Computed values

r2SCAN gives the (012) facet of Li2Se2O7 in P-1, No. 2 a surface formation energy of 0.3 J m⁻².
r2SCAN gives Na2Mg3F8 in C2/m, No. 12 a net magnetization of 0.0 μ_B/atom.
r2SCAN+U predicts that Ti2TaO6 in C2/m, No. 12 has a bulk elastic modulus of 246 GPa.
r2SCAN+U predicts that calcite-type VBO3 has a D_calc of 4.05 g/cm3 and a formation energy with respect to competing phases of -41 meV/atom.
r2SCAN+rVV10 gives Ag2TaNbTe5 in P-1, No. 2 a ΔE_f of -0.3 eV per atom.
r2SCAN gives CoAlB in Pmmm, No. 47 (remark: the magnetic order is undecided) a max. atomic moment of 0.80 μB, a saturation magnetic polarisation J_s of 0.00 T, a magnitude of the spin polarisation of the Fermi-level density of states of 0.00 % and an energy of the lowest non-ferromagnetic order relative to the ferromagnetic state of -2 meV per magnetic atom.
r2SCAN gives the (112) facet of TiCuSi in Pnma, No. 62 a work function of 4.5 eV.
HSE06 gives VBO4 in I4_1/amd, No. 141 a calculated lowest direct bandgap of 2.49 eV and a D_calc of 4.46 g/cm3.
r2SCAN gives BeCO3 in R-3c, No. 167 a bulk elastic modulus of 169 GPa.
r2SCAN+rVV10 gives Al2Sn2O5 in P2_1, No. 4 a D_calc of 5.30 g/cm3, a formation energy with respect to competing phases of 44 meV/atom and a cohesive energy (E_coh) of 5.66 eV per atom.
DD-r2SCANH with spin-orbit coupling predicts that YPO4 in P-4m2, No. 115 has a bandgap difference (lowest direct − fundamental, DD-r2SCANH) of 0.00 eV.
r2SCAN predicts that Mg6IrO8 in Fm-3m, No. 225 has a ΔE_f of -2.5 eV per atom.